DFT results

BEEF-vdW run on NiPdZn2As2 (space group P-4m2), +1.5% axial strain in the [100] direction finished: density of electronic states g(E) within roughly 0.2 eV on either side of the Fermi level = 0.363 states/eV per atom, energy difference ΔE with respect to the unstrained lattice = 0.407 meV atom⁻¹, uniaxial stress (tension positive) = 0.796 GPa
hybrid DFT (HSE06) run on Sc3GeTe2 (space group P-3m1), same cell size and shape as Y3GeTe2 finished: density of electronic states g(E) within roughly 0.2 eV on either side of the Fermi level = 0.468 states/eV per atom
hybrid DFT (HSE06) run on CuAl7 (space group Cmmm) finished: density of electronic states g(E) within roughly 0.2 eV on either side of the Fermi level = 0.291 states/eV per atom
DFT-LDA run on GeNb3C3Sn (space group Pmm2) finished: density of electronic states g(E) within roughly 0.2 eV on either side of the Fermi level = 0.509 states/eV per atom